First-principles data

Mo7Mn in Im-3m, #229 was studied in DFT-r2SCAN, where its magnetization M equals 0.29 μB per atom. Within DFT-r2SCAN, Mg2MnH7 in P-421m, #113 is found to have a magnetization M of 0.00 μB per atom. Within r²SCAN+rVV10, mercurous chloride in P-1, #2 is found to have a magnetization M of 0.00 μB per atom. YMoC2 in Pnma was studied in DFT-PBE, where its magnetization M equals 0.00 μB per atom. CaMg2Zn3P4 in P-3m1, #164 was studied in r²SCANh, where its magnetization M equals 0.00 μB per atom. YCrF6 in R-3, #148 was studied in DFT-r2SCAN, where its magnetization M equals 0.00 μB per atom. LuScN2 in R-3m was studied in DFT-r2SCAN, where its magnetization M equals 0.00 μB per atom. Within DFT-HSE06, Li3NiOF3 in P4/mmm, #123 is found to have a magnetization M of 0.00 μB per atom. β-Fe2O(PO4) was studied in DFT-HSE06, where its magnetization M equals 0.00 μB per atom. Within DFT-r2SCAN, Cs2Mn2AsN in P4mm, #99 is found to have a magnetization M of 0.00 μB per atom. LiMnSi2O6 in P21/c, #14 was studied in r²SCAN+U, where its magnetization M equals 0.00 μB per atom. Within r²SCANh, Mg5CdS6 in R3, #146 is found to have a magnetization M of 0.00 μB per atom.